Simulation summary

A Ga atom (bonded to 4 O; 3.91 Å from the defect) at interstitial H (charge -1; as a hydroxyl; nearest metals Ga at 2.4 Å, In at 2.5 Å, In at 2.6 Å, Ga at 2.6 Å and Ga at 2.8 Å) in amorphous In-Ga oxide (In:Ga = 1:1) was studied in DFT-r2SCAN (remark: such values missed their lab check; a learned potential made the glass; it may ionize in a larger cell; metals trap two of the electrons, and in HSE06 such forms are almost never as stable as charge +1; includes a lasting rearrangement of the glass), where its ⁷¹Ga C_Q equals -10.3 MHz and its η_Q equals 0.82. Within DFT-r2SCAN, a substrate-free layer, 3.07 nm thick, parallel to the (100) plane of CoSi (space group P213) (56 atomic layers, both faces Co/Si-terminated and cut 1.32 Å above the next Co/Si layer, 300 K, current along the less conductive in-plane <100> axis) (remark: not checked against measurements; magnetic here, unlike the bulk, perhaps spuriously; functionals differ widely on its moments) is found to have a ballistic conductance per unit width G/W of 4.79 G₀/nm, a Sharvin conductance per unit area of 0.121 ×10¹⁵ S/m², a ballistic conductance per unit area normalised by its bulk value of 1.84, a conductivity relative to bulk at the same constant relaxation time of 1.77 and a majority-spin fraction of the ballistic conductance of 40 %. the elementary step SiH3CH3* → SiH2CH3* + H* on the Si termination of Mo3Si(110) at 11.1 nm⁻² C precoverage (1.35 nm² cell) was studied in harmonic transition-state theory on optB88-vdW//rev-vdW-DF2 (remark: the same calculation in rev-vdW-DF2 missed its lab check on clean surfaces' barriers; the surface itself rearranges; the layer rearranges into a lower form than its reference; the layer has a lower arrangement that the search missed; counts from the reactant's rearranged layer; may include a further rebuilding of the surface), where its log10 of the site-normalized backward rate constant in s⁻¹ at unit coverages, 300 °C equals 1.5. Within DD-PBE0 on HSE06 geometries, Al-site Zn next to Al-site La in α-Al2O3 (space group R-3c) (charge 0, spin 1/2, about C1 symmetry, nucleus: Al with 6 O at 1.85 to 1.96 Å, 1.9 Å from the atom with the most spin) is found to have a ²⁷Al nuclear quadrupole coupling constant (NQCC) of 3.54 MHz and a Voronoi spin population of the atom of 0.001 electrons. In the lab, Co (Fm-3m) shows a mean surface energy of 2.282 J/m² (high temperature, near melting point). Within RPBE on rescaled PBEsol geometries, the (4-1-30) facet of Co (space group P63/mmc) (unreconstructed, terrace ending in a close pair of planes, vicinal to (10-10), lowest-energy edge termination in PBEsol, whose least coordinated atom is Co with 7 neighbours) (remark: not checked against measurements) is found to have a γ_surf of 2.16 J/m2. A free-standing 1.49 nm diameter [100] nanowire of Al3Hf (space group I4/mmm) (D022 structure, 40 atoms per repeat, as Al30Hf10, 300 K, current along the wire, by projection on atomic spheres) was studied in DFT-r2SCAN (remark: partly reconstructed from the ideal cut; magnetic here, unlike the bulk, perhaps spuriously; functionals differ widely on its moments), where its proportion of the total ballistic conductance G_bal on atoms with reduced coordination equals 76.0 %. Within transition-state theory with Eckart tunneling on ωB97M-V//ωB97X-D3(BJ), gas-phase ligand exchange between CrO2Cl2 and AlH(CH3)2 to form CrH(O)2Cl and Al(CH3)2Cl (remark: not checked against measurements; one step's saddle wasn't found in DFT; overstated, as the saddle lies below the reactants) is found to have a log10 k at 100 °C (high-pressure limit, k in cm³ molecule⁻¹ s⁻¹) of -12.9, a log10 k at 200 °C (high-pressure limit, k in cm³ molecule⁻¹ s⁻¹) of -13.3, a log10 k at 300 °C (high-pressure limit, k in cm³ molecule⁻¹ s⁻¹) of -13.5 and a log10 k at 400 °C (high-pressure limit, k in cm³ molecule⁻¹ s⁻¹) of -13.7. phosphorus at the coincidence-lattice interface of iridium (111) with the nitrogen-terminated (0001) face of WC-type TaN (one solute atom per 1.02 nm², matched at 16:13 surface cells, rotated by 13.9°, TaN strained by 2.7% and 2.7%) was studied in DFT-PBEsol (remark: the same calculation in r2SCAN missed its lab check; an idealized interface, with no sites tried inside the TaN; the fracture surfaces are metastable), where its ΔW_sep per solute atom (Rice-Wang), solute on the Ir fracture surface, negative for embrittlement equals -0.90 eV. The band of the C-H stretch of CH bonded to two C and Pt (4 modes per cell) at the reacting site after the step Pt(MeCp)Me3 → C9H15Pt* + H* (Pt(MeCp)Me3 dissociates at a C-H bond of the ring's methyl) on Ru(0001) covered by a quarter monolayer of hcp-hollow O in a (2×2) structure (1.0 nm² cell) was studied in rev-vdW-DF2 (remark: such values missed their lab check in r2SCAN+rVV10; the product may have lower forms), where its intensity-weighted average harmonic wavenumber equals 3140 cm⁻¹. Within RPBE at r²SCAN's lattice, La-site Zr next to La-site Al in hexagonal La2O3 (space group P-3m1) (charge -1, C1 symmetry, local vibrational mode: the 2nd highest of 4 found about its light atoms) (remark: its lab check passed, but had no case like this) is found to have a vibrational frequency in the harmonic approximation of 665 cm⁻¹. The O atom (of those within 4 Å) whose 1s level changes most at an O vacancy (charge +2) in amorphous multicomponent oxide with In, Ga and Zn cations in a mole ratio of 1:3:2 was studied in LAK with a full core hole on r²SCAN geometries (remark: such values missed their lab check; a learned potential made the glass; some sites include a lasting rearrangement of the glass), where its shift in the centre of gravity of the O K-edge absorption with respect to the same atom in the absence of the defect, mean across the 5 sites with 1 In and 2 Ga bonded neighbours equals -0.02 eV, its per-atom defect-induced shift of the O K-edge centroid, averaged over the 6 O sites coordinated by 1 In, 2 Ga and 1 Zn equals -0.22 eV, its per-atom defect-induced shift of the O K-edge centroid, averaged over the 3 O sites coordinated by 1 In, 1 Ga and 1 Zn equals -0.06 eV and its per-atom defect-induced shift of the O K-edge centroid, averaged over the 3 O sites coordinated by 1 In, 1 Ga and 2 Zn equals -0.09 eV. Within DFT-PBEsol, an atomic O adsorbate on the (100)-oriented surface of NTi (space group Fm-3m) (unreconstructed, with the step along [010], on the vicinal (501) surface with terraces 10.5 Å wide, one O per 8.4 Å of step, with O at the step, bonded to 1 N of the terrace, 1 Ti of the step's foot and 1 Ti of the terrace) is found to have a vertical distance above the unrelaxed step edge of -0.86 angstrom, a lateral position relative to the bulk-terminated step edge (lower-terrace side positive) of 3.69 angstrom and a minimum O-N distance of 1.46 angstrom. NiCp(NO) adsorbed on Ni/Si-terminated NiSi(111) precovered with 2.6 Si per nm² (1.16 nm² cell) was studied in optB88-vdW//rev-vdW-DF2 (remark: the same calculation in rev-vdW-DF2 missed its lab check on clean surfaces; an adsorbed state may be short-lived), where its surface binding energy of the adsorbate, E_b (negative if bound) equals -1.97 eV and its weakening of adsorption relative to the clean surface (positive if weaker) equals 0.88 eV. A Ga atom (with a share of the trapped electrons; neighbours O at 1.84, 1.94 and 2.00 Å; nearest metal Ga at 2.46 Å; 1.52 Å from the defect) at an O vacancy (charge 0; the missing O was bonded to 3 Ga; nearest metals Ga at 1.5 Å, Ga at 1.6 Å, Ga at 2.1 Å, Ga at 3.6 Å and Ga at 3.7 Å) in non-crystalline Ga-Zn oxide of metal composition Ga:Zn = 5:1 was studied in r²SCAN ΔSCF (remark: not checked against measurements; a learned potential made the glass), where its XPS chemical shift ΔE_b of the Ga 2p level relative to its mean in the defect-free film equals -0.15 eV. Within PBEsol on r²SCAN geometries, an extra Rh atom in amorphous Hf2Si2O5N2 (mean over cells' lowest sites) (remark: not checked against measurements; a learned potential made the glass) is found to have a (-/+) transition level above the valence band of 1.57 eV. Within r²SCAN on HSE06 geometries, Si-site Ti next to C-site F in 4H-CSi (4H polytype, charge 0, spin 1/2, on the hexagonal site of Si and the quasi-cubic site of C, about Cs symmetry) is found to have a total spin population on the C atoms of 0.15 electrons, a total spin population on the F atoms of 0.06 electrons, a total spin population on the Si atoms of 0.30 electrons and a total spin population on the Ti atoms of 0.48 electrons. An ordered alloy formed by replacing 1 out of every 16 Cu atoms with Mg in Cu (space group Fm-3m) (neutral Cu15Mg cell of symmetry Im-3m, in tension along [110], other stresses relaxed) was studied in DFT-r2SCAN, where its σ_true at 8.1% tensile strain equals 4.49 GPa, its σ_true at 8.8% tensile strain equals 4.33 GPa and its σ_true at 10% tensile strain equals 3.50 GPa. Within rev-vdW-DF2, Mo((CH3)3CN)2(N(CH3)2)2 adsorbed on Si-terminated tetragonal MoSi2(112) precovered with 1.8 (CH3)3CN per nm² (1.65 nm² cell) (remark: the surface itself rearranges) is found to have a net Bader charge of the adsorbate of -1.72 e, a ΔΦ (after minus before adsorption) of -0.66 eV and an ω_max of the adsorbate (harmonic) of 3129 cm⁻¹. Within transition-state theory with Eckart tunneling on PBE0-D3(BJ)//ωB97X-D3(BJ), the gas-phase formation of SiI4 and HF from SiFI3 and HI by protonolysis (remark: the same calculation in ωB97M-V missed its lab check on rates) is found to have a log10 k at 100 °C (high-pressure limit, k in cm³ molecule⁻¹ s⁻¹) of -37.2, a log10 k at 200 °C (high-pressure limit, k in cm³ molecule⁻¹ s⁻¹) of -32.2, a log10 k at 300 °C (high-pressure limit, k in cm³ molecule⁻¹ s⁻¹) of -28.9 and a log10 k at 400 °C (high-pressure limit, k in cm³ molecule⁻¹ s⁻¹) of -26.5. Within PBE0-D3(BJ)//ωB97X-D3(BJ), the oxidative addition reaction Rh(CH2CHCH2)(CO)2 + SiH4 → RhH(CH2CHCH2)(SiH3)(CO)2 in the gas phase (remark: the same calculation in ωB97M-V missed its lab check on transition metals' reaction enthalpies) is found to have an enthalpy of reaction at 298 K of -18.5 kJ/mol. An O atom (of a hydroxyl; neighbours Ga at 1.86 Å (which has 4 O), In at 2.11 Å (6 O); H at 0.986 Å; 0.99 Å from the defect) at interstitial H (charge -1; as a hydroxyl; nearest metals Ga at 2.2 Å, Ga at 2.4 Å, In at 2.7 Å, In at 3.0 Å and Ga at 3.2 Å) in non-crystalline In-Ga oxide of metal composition In:Ga = 1:5 was studied in DFT-r2SCAN (remark: such values missed their lab check; a learned potential made the glass; metals trap two of the electrons, and in HSE06 such forms are almost never as stable as charge +1; includes a lasting rearrangement of the glass), where its ¹⁷O QCC (C_Q) equals 5.80 MHz and its η_Q equals 0.53. the product complex of the gas-phase ligand exchange RuOF4 + AlH(CH3)2 → RuH(O)F3 + Al(CH3)2F (singlet) was studied in ωB97X-D3(BJ), where its separation of the aluminum and fluorine atoms between which the reaction forms a bond equals 1.81 angstrom and its bond order (Mayer) of the Al–F bond formed on going from reactants to products equals 0.58. Within r²SCAN+rVV10, a lone Zr ad-atom on Au(100) (remark: the adatom is metastable, as it's lower once it enters or rearranges the surface) is found to have an exchange-reaction energy with a surface atom of -1.268 eV. An O atom (bonded to 3 Zn; to 1 In and 3 Zn without the defect; 3.26 Å from the defect) at an O vacancy holding one H (charge +1; as H on metal; the missing O was bonded to 1 Ga and 3 Zn; nearest metals Zn at 1.8 Å, Zn at 1.8 Å, Zn at 2.2 Å, Ga at 2.7 Å and Zn at 3.3 Å) in amorphous In-Ga-Zn oxide (In:Ga:Zn = 1:1:2) was studied in LAK on r²SCAN geometries (remark: such values missed their lab check; a learned potential made the glass), where its ¹⁷O QCC (C_Q) equals 1.46 MHz. Within LAK on r²SCAN geometries, a Zn atom (bonded to 5 O at 1.95 to 2.37 Å) in non-crystalline Ga-Zn oxide of metal composition Ga:Zn = 1:2 (defect-free, quenched sample 5) (remark: such values missed their lab check; a learned potential made the glass) is found to have a ⁶⁷Zn quadrupolar coupling constant C_Q of 34.9 MHz. Within B3LYP-D4/C-PCM, the first intermediate in the aqueous cleavage of the Si-Si bond of SiF3-Si(OH)3 (a cluster model of silicon) by F⁻ (3 further explicit waters, etchant at 1 mol/L, associative path; at this point: adduct) is found to have a Si–Si(leaving group) distance of 2.338 angstrom. Within r²SCAN on HSE06 geometries, Al-site Zn next to Al-site Zn in wurtzite AlN (charge -1, spin 1/2, about Cs symmetry, nucleus: N with 3 Al at 1.85 to 1.88 Å and 1 Zn at 2.00 Å, 3.21 Å from the atom with the most spin, mean of 2 alike) (remark: in a test radical the isotropic part was over 25% off the all-electron value) is found to have an isotropic part of the nitrogen-14 hyperfine tensor of 4.96 MHz and a nitrogen-14 anisotropic hyperfine parameter (A∥ − a)/2 of 3.38 MHz. Within r²SCAN ΔSCF, an O atom (of a hydroxyl; neighbours Zn at 1.96 Å (which has 3 O), Zn at 2.02 Å (4 O), Zn at 2.04 Å (4 O); H at 1.026 Å; 1.03 Å from the defect) at an O vacancy holding two H (charge +2; as one H on metal and a hydroxyl; the missing O was bonded to 4 Zn; nearest metals Zn at 1.7 Å, Zn at 2.0 Å, Zn at 2.2 Å, Zn at 2.6 Å and In at 3.1 Å) in non-crystalline In-Zn oxide of metal composition In:Zn = 1:5 (remark: a learned potential made the glass; includes a lasting rearrangement of the glass; without the cell's charged background, about 0.2 eV higher per unit of positive charge) is found to have a XPS chemical shift ΔE_b of the O 1s level relative to its mean in the defect-free film of 1.16 eV. Within DD-RSH-CAM, Nb on Zn's site in MgZn3Se4 (space group P-43m) (an ordered alloy) (remark: less sure for a partly filled d or f shell; a charge may not be stable) is found to have a (2+/3+) triple donor level above the valence band of 0.24 eV and a (2+/3+) triple donor level below the conduction band of 3.13 eV. Within DFT-r2SCAN, Ir-site Cr in AlIr (space group Pm-3m) (remark: not checked against measurements; the ideal crystal is unstable in this method) is found to have a solution energy of Cr relative to bulk Cr and bulk Ir of 1.60 eV. a lone Ni ad-atom on Re(0001) was studied in DFT-PBEsol (remark: the same calculation in r2SCAN+rVV10 missed its lab check on barriers), where its E_d (hopping, easiest direction) equals 0.440 eV. the decomposition of HCOOH* to HCOO* + H* over Rh(211) in the presence of coadsorbed cyclopentadienyl (Cp) at 1.7 nm⁻² (1.78 nm² cell) was studied in RPBE//rev-vdW-DF2 (remark: the search may have missed a lower arrangement of the layer; any barrier to entering the layer is left out), where its transition-state energy referenced to the vapour-phase reactant equals 0.17 eV.